Simulation summary

| Formula | Space group | Functional | Result |
|---|---|---|---|
| Ba2GeSb2 | C2/m | r2SCAN+rVV10 | 5p orbital population per Ba atom (occupied states) 6.0; centre of gravity of the occupied Ba 5p states with respect to the Fermi energy -13.74 eV; 4s orbital population per Ge atom (occupied states) 1.6; centre of gravity of the occupied Ge 4s states with respect to the Fermi energy -8.41 eV; 4p orbital population per Ge atom (occupied states) 2.9; 5s orbital population per Sb atom (occupied states) 1.7 |
| K2NiF4-type Sr2CoO4 | - | r2SCAN+U | volume per atom 13.1 Å³/atom |
| Ce2TaS6 | P2_1/c | r2SCAN | formation enthalpy -1.78 eV atom⁻¹ |
| C11H9N3O4 | P2_1/m | r2SCAN+rVV10 | 2p orbital population per C atom (occupied states) 2.5; centroid of the occupied C 2p PDOS (E_VBM = 0) -5.17 eV; 1s orbital population per H atom (occupied states) 0.6; centroid of the occupied H 1s PDOS (E_VBM = 0) -6.32 eV; 2p orbital population per O atom (occupied states) 4.7; centroid of the occupied O 2p PDOS (E_VBM = 0) -3.11 eV |
| CaVMoO6 | Cc | r2SCAN+U shifted to the HSE06 gap | refractive index at 589 nm at 9° to the c axis 2.04; refractive index at 589 nm for light polarized almost perpendicular to the bc plane 2.35; refractive index at 589 nm for light polarized along b 2.39 |
| AgNi(SO4)F | P-1 | r2SCAN+U | C11 106 GPa; C12 66.1 GPa; C13 49.0 GPa; C22 143 GPa; C23 53.7 GPa; C33 112 GPa |
| AcCuPuO6 | C2 | r2SCAN+U | 6d orbital population per Pu atom (occupied states) 1.6; centroid of the occupied Pu 6d PDOS (E_VBM = 0) -3.75 eV; 5f orbital population per Pu atom (occupied states) 4.7; centroid of the occupied Pu 5f PDOS (E_VBM = 0) -1.99 eV; 2p orbital population per O atom (occupied states) 4.6; centroid of the occupied O 2p PDOS (E_VBM = 0) -2.44 eV |
| Tl2CoBr2F2 | C2/m | r2SCAN+U+rVV10 | 4p orbital population per Br atom (occupied states) 5.5; centroid of the occupied Br 4p PDOS (E_VBM = 0) -1.88 eV; 2p orbital population per F atom (occupied states) 5.6; centroid of the occupied F 2p PDOS (E_VBM = 0) -3.82 eV |
| RaSc2(SeO3)4 | P-1 | r2SCAN | main component Vzz of the EFG tensor at Ra -19.3 ×10²¹ V/m²; quadrupole asymmetry parameter for radium 0.81 |
| Sr2GaRuO6 | Fm-3m | r2SCAN | main component Vzz of the EFG tensor at Sr 0.076 ×10²¹ V/m²; quadrupole asymmetry parameter for strontium 0.00; magnitude of CQ(Sr) 0.562 MHz; highest-frequency Sr NQR line 0.094 MHz; main component Vzz of the EFG tensor at Ga -0.012 ×10²¹ V/m²; quadrupole asymmetry parameter for gallium 0.00 |
| LaY2Cu6 | P6/mmm | r2SCAN | ε2^inter(0.5 eV) 76; ε2^inter(0.75 eV) 53; ε2^inter(1 eV) 43; ε2^inter(1.25 eV) 35; ε2^inter(1.5 eV) 22; ε2^inter(2 eV) 6.8 |
| Ti5Co4Au | P4/mmm | r2SCAN | absorptive part ε2 of the interband dielectric function averaged from 800 to 2500 nm 29 |